Computed values

Crystal, Space group, Functional, net spin moment [Bohr magnetons per atom]
FePbGe, Pbcm, rSCAN, 0.8
rhombohedral LiO₂Sm, R3̄m, PBEsol, 1.2